Calculated properties

Fe3SnGe, slab cut parallel to the (10-11) plane, about 8 Å thick, orientation given in the ordered crystal's axes, with cobalt in place of the outermost iron by BLYP -> electronic density of states near the Fermi level (within about 0.2 eV) 0.716 states/eV per atom, spin polarisation of the electronic states near the Fermi level -5.74 %, largest on-site spin moment 2.065 μ_B
MnRu3Ir2 (space group #10) by PET-OMat-S (machine-learned potential) -> atomic volume 13.7 A^3/atom
Zr2NiP2 (10-10) (space group #194), film thickness 6.5 Å by LDA (remark: doubtful: it includes the strain energy of another functional's geometry) -> surface energy γ 2.52 J/m²
V3W2Mo3 (010) (space group #71), film thickness 6.5 Å by r2SCAN -> workfunction 4.79 eV
RuIr2Si2 (10-11) (space group #164), film thickness 11.4 Å by r2SCAN -> workfunction 4.88 eV
HfZrTiPtAu2Al3 (space group #6) by r2SCAN-L (remark: doubtful: it includes the strain energy of another functional's geometry) -> excess enthalpy over a mechanical mixture of Amm2 HfZr2PtAu2Al3 and Amm2 HfTi2PtAu2Al3 0.915 meV atom⁻¹
Cd7HgSe7Te (space group #8) by HSE06 -> calculated largest spacing between adjacent energy levels near the Fermi level 1.004 eV, calculated energy gap between occupied and unoccupied states 1.004 eV
RuPt3 (space group #123) by r2SCAN -> calculated band gap Eg 0.00 eV
Fr4K2ICl5 (space group #164) by PET-MAD-S 1.6 (machine-learned potential) -> bulk modulus 14 GPa
CaTeO4 (space group #60), N(O) (next to 2 Te), 1/32 substitution by DD-r2SCANH -> calculated largest spacing between adjacent energy levels near the Fermi level 5.208 eV, calculated energy gap between occupied and unoccupied states 5.208 eV, cell spin magnetic moment 1 μ_B, largest on-site spin moment 0.788 μ_B
Ca2MgS3 (space group #71) by r2SCAN -> atomic volume 21.3 A^3/atom
VNiGa (space group #107) by r2SCAN -> formation energy -0.28 eV per atom